{"compound": "Zn2GaSe3Cl", "space_group": "P1", "method": "the study of doping limits (r2SCAN, against HSE06's band edges)", "E_pin(p-type) − E_VBM [eV]": 0.84, "n-type Fermi-level pinning position below the conduction band edge [eV]": 0.96, "lesser of the p-type doping limit above E_V and the n-type doping limit below E_C [eV]": 0.84}
{"compound": "TcPd9CAs", "space_group": "Pmmm", "method": "DFT (r2SCAN)", "maximum local magnetic moment [Bohr magnetons]": 1.02, "J_s [T]": 0.00, "absolute DOS spin polarization at E_F [%]": 0.0, "lowest energy among non-FM spin configurations, referenced to FM [meV per magnetic atom]": -7.4}
{"compound": "WC-type ZrSe", "method": "DFT (r2SCAN)", "atomic volume [Å^3/atom]": 20}
{"compound": "half-Heusler MgNiBi", "method": "DFT (r2SCAN)", "ΔE_f [eV/atom]": -0.2}
{"compound": "Ti on 2-plane BeTe on GaAs(110)", "method": "PBEsol line-up and work functions (HSE06 valence edge cancels)", "Schottky pinning parameter S": 0.33}
{"compound": "CoRhGa2Ge", "space_group": "P3m1, no. 156", "method": "the learned potential PET-OMATPES, at its own relaxed structure and not DFT's", "mean atomic volume of the MLFF-optimized structure [Å^3/atom]": 14.47, "MLIP formation energy (MLIP-relaxed structures) [eV/atom]": -0.316, "energy relative to competing phases from a machine-learning potential at its own optimized geometries [meV per atom]": 78}
{"compound": "HCC-Si(NH)-Si-H dimer structure (ε = −1%)", "method": "VASP (PBE, half hole)", "shift of the nitrogen 1s core level [eV]": -1.50, "Si 2p XPS shift of the left-hand atom [eV]": 0.68, "Si 2p core-level shift of the right atom [eV]": 0.04}
{"compound": "Sr3Pb", "space_group": "Pm-3m, no. 221", "system": "(110) slab", "method": "DFT (PBE)", "WF [eV]": 2.1}